Within r²SCAN+rVV10, cubic NaCl(100)/cubic CuI(100) is found to have an interfacial work of separation of 0.170 J m-2, a closest atomic contact across the interface of 2.33 Å and an interface dipole (ID) of -1.78 eV.
Nb6AuIn in P4/mmm, tetragonal was studied in r2SCAN meta-GGA, where its B_0 equals 176 GPa.
cubic MgS(100)/tetragonal MgSiAs2(001) was studied in r²SCAN+rVV10, where its interfacial work of separation equals 0.444 J m-2, its closest atomic contact across the interface equals 2.35 Å and its interface dipole (ID) equals -1.45 eV.
Within r²SCAN with HSE06 band edges, the Gd3Si5–Si(110) interface (remark: 4f levels left out) is found to have an n-SBH of 0.416 eV and a p-SBH of 0.703 eV.
Within r²SCAN+rVV10, Ir(001) on orthorhombic perovskite-type NaTaO3(120) is found to have an interfacial spacing d of 1.46 Å.
rhombohedral RbTmS2(0001) grown on trigonal MgAl2C2(0001) was studied in r²SCAN+rVV10 with HSE06 band edges (remark: 4f levels left out), where its valence band offset (film relative to the substrate) equals 1.96 eV and its conduction band offset (film relative to the substrate) equals 2.62 eV.
a-HfSiO4 with a Mg3Sr overlayer was studied in r²SCAN with HSE06 band edges (remark: a learned potential made the glass; doubtful), where its p-SBH equals 5.10 eV.
Pm-3m PrCd(100) on Fm-3m KF(100) was studied in r²SCAN+rVV10 (remark: this method failed a lab check: work of separation), where its interfacial work of separation equals 0.703 J m-2.
CsK2LuNb2O8 in P-3, trigonal was studied in r2SCAN meta-GGA, where its mass per unit volume equals 4.61 g/cc, its energy relative to the most stable decomposition products equals 11 meV per atom and its cohesion energy equals 5.87 eV atom⁻¹.
Within r²SCAN+rVV10, monoclinic BaBiO3(10-1)/perovskite SrBiO3(10-1) is found to have an interfacial work of separation of 1.77 J m-2, a closest atomic contact across the interface of 2.12 Å and an interface dipole (ID) of 0.317 eV.
half-Heusler YNiSb(110)/monoclinic Cu2GeSe3(010) was studied in r²SCAN+rVV10, where its interfacial work of separation equals 1.66 J m-2, its closest atomic contact across the interface equals 2.19 Å and its interface dipole (ID) equals -1.19 eV.
a film of cubic CoGa(110) on cubic CaO(100) was studied in r²SCAN+rVV10 with HSE06 band edges (remark: this method failed a lab check: a barrier's change between two metals on one substrate), where its n-SBH equals 3.24 eV and its p-SBH equals 2.07 eV.